DFT results

According to HSE06, Cl6 Li1 Rb1 Sn1 (P312) (+1.6% biaxial strain in the (0001) plane, other dimensions held) has a calculated smallest direct gap of 4.488 eV, an E_strained − E_unstrained of 1.643 meV/atom and an avg. in-plane stress (+ = tension) of 0.517 GPa.
According to HSE06, HfZr2TiO8 (Pm) (at 1.5 GPa) has a calculated smallest direct gap of 5.233 eV.
According to PBEsol+D3(BJ), As4 Mg1 Si2 Zn1 (Pc) has a calculated smallest direct gap of 1.223 eV.
At the LC-ωPBE level, Ca2 F2 Ge1 Te2 (P-4m2) shows a calculated smallest direct gap of 5.921 eV.